* VW₃CN₃ (Pmm2, no. 25): r²SCAN-L formation energy -0.5 eV/atom
* TiNbCu₆ (P4/mmm, no. 123): DFT (PBEsol) formation energy 0.0 eV/atom
* ZrNi₅As (P4/mmm, no. 123): OFR2 formation energy -0.3 eV/atom
* CoAg3C6P6 (P-31m): DFT (PBEsol) formation energy 1.2 eV/atom
* Ti₃Te (P6₃/mmc, no. 194): r²SCAN+rVV10 (remark: doubtful: it includes the strain energy of another functional's geometry) formation energy -0.3 eV/atom
* Ti3Mo3Ge2Si (P-62m): DFT (LDA) formation energy -0.6 eV/atom
* wurtzite GaP (P63mc): RPA@r²SCAN formation energy -0.5 eV/atom [experiment: GaP (F-43m): formation enthalpy = -101 kJ/mol]
* BaIrTe (P6̄m2, no. 187): DFT (r2SCAN) formation energy -0.8 eV/atom
* Au₂SnSb (R3̄m, no. 166): DFT (LDA) (remark: doubtful: it includes the strain energy of another functional's geometry) formation energy 0.0 eV/atom
* LaNiCuSi₂ (I4̄m2, no. 119): MACE-MPA-0 (machine-learned potential) formation energy -0.7 eV/atom
* InGaS₂Te (Cc, no. 9): DFT (PBEsol) formation energy -0.5 eV/atom
* PtSiS (Pca21): PET-MAD-S 1.6 (machine-learned potential) formation energy -0.8 eV/atom
* CsZnBiBr₆ (P312, no. 149): r²SCAN+D3(BJ) formation energy -1.3 eV/atom
* AgK₂Rb₂F₅ (C2/m, no. 12): r²SCAN+SOC formation energy -2.5 eV/atom
* Sr2SeI2 (P-3m1): r²SCAN+D4 formation energy -2.2 eV/atom
* Ni₄CuAgAl₆ (C2/m, no. 12): DFT (LDA) (remark: doubtful: it includes the strain energy of another functional's geometry) formation energy -0.5 eV/atom
* TlGaAlP₃ (P3m1, no. 156): DFT (PBEsol) formation energy -0.2 eV/atom
* InGa₃AsSb₃ (Cm, no. 8): vdW-DF-cx (remark: doubtful: it includes the strain energy of another functional's geometry) formation energy 0.0 eV/atom
* FrCdI₃ (Pm3̄m, no. 221): DFT (r2SCAN) formation energy -1.3 eV/atom
* Cs₂SrCdCl₆ (Fm3̄m, no. 225): PBEsol+D3 formation energy -2.2 eV/atom
* LiYTe2 (P3m1): DFT (r2SCAN) formation energy -1.5 eV/atom
* RhNiCu (P3m1, no. 156): DFT (LDA) (remark: doubtful: it includes the strain energy of another functional's geometry) formation energy 0.1 eV/atom
* Ti₃Rh (Fm3̄m, no. 225): MS0 (remark: not the ground state) formation energy -0.5 eV/atom
* SrCu₂Ag₃ (R3m, no. 160): MACE-MPA-0 (machine-learned potential) formation energy 0.0 eV/atom